compound & system & theory & remark & result \\
\hline
borophosphosilicate glass with three B and two P to 14 Si (modelled as Si28B6P4O75) & reaction P-O + HCl → P-Cl + H-O of one molecule with one P-O bond, at one 1.56 Å bond picked as typical, with the attacked P bonded to 4 O, and the leaving O to 1 P and 1 Si at an angle of 138° to the bond & transition-state theory on r²SCAN+rVV10 & not checked against measurements; the glass is a bond-switching model; rough, as the saddle's unstable mode wasn't resolved; no tunnelling or back reaction & log10 of the attempt frequency in s⁻¹ at 25 °C, including the zero-point energy factor 11.4; log10 of the attempt frequency in s⁻¹ at 400 °C, including the zero-point energy factor 11.6; log10 of the attempt frequency in s⁻¹ at 900 °C, including the zero-point energy factor 11.6 \\
a-In–Ga–Zn–O with cation ratio In:Ga:Zn = 3:1:1 & O atom (bonded to 2 In and 1 Zn at 1.82 to 2.07 Å), defect-free, quenched sample 6 & HSE06 on r²SCAN geometries & such values missed their lab check; a learned potential made the glass & ¹⁷O QCC (C_Q) 4.44 MHz \\